Simulation summary

Calculations on an O atom (bonded to 4 In; 2.82 Å from the defect) at an O vacancy holding one H (charge -1; as H on metal; the missing O was bonded to 3 In; nearest metals In at 1.8 Å, In at 2.1 Å, In at 2.4 Å, In at 3.4 Å and In at 3.6 Å) in a-In-Zn-O (cation ratio In:Zn = 5:1) with HSE06 on r2SCAN geometries (remark: such values missed their lab check; a learned potential made the glass; it may ionize in a larger cell; metals trap two of the electrons, and in HSE06 such forms are almost never as stable as charge +1) yield a quadrupole coupling C_Q of ¹⁷O of 2.26 MHz.
With LAK on r2SCAN geometries, we obtain for an O atom (bonded to 1 In, 1 Ga and 1 Zn; 3.31 Å from the defect) at an O vacancy holding one H (charge -1; as H on metal; the missing O was bonded to 2 In and 2 Zn; nearest metals Zn at 1.8 Å, Zn at 2.0 Å, In at 2.1 Å, In at 2.6 Å and Zn at 3.8 Å) in InGaZnO4 with an amorphous structure (remark: such values missed their lab check; a learned potential made the glass; it may ionize in a larger cell; metals trap two of the electrons, and in HSE06 such forms are almost never as stable as charge +1) a quadrupole coupling C_Q of ¹⁷O of 4.57 MHz.
Calculations on an O atom (bonded to 4 Zn; 3.77 Å from the defect) at interstitial H (charge +1; as a hydroxyl; nearest metals Zn at 2.5 Å, Zn at 2.5 Å, Ga at 2.7 Å, Zn at 2.9 Å and Zn at 3.3 Å) in amorphous Ga-Zn oxide (Ga:Zn = 1:5) with HSE06 on r2SCAN geometries (remark: such values missed their lab check; a learned potential made the glass) yield a quadrupole coupling C_Q of ¹⁷O of 1.48 MHz.
Calculations on an O atom (bonded to 4 In; 3.96 Å from the defect) at interstitial H (charge +1; as a hydroxyl; nearest metals Zn at 2.4 Å, Zn at 2.5 Å, In at 2.6 Å, Zn at 2.6 Å and Zn at 3.0 Å) in a-In-Zn-O (cation ratio In:Zn = 2:1) with LAK on r2SCAN geometries (remark: such values missed their lab check; a learned potential made the glass) yield a quadrupole coupling C_Q of ¹⁷O of -2.65 MHz.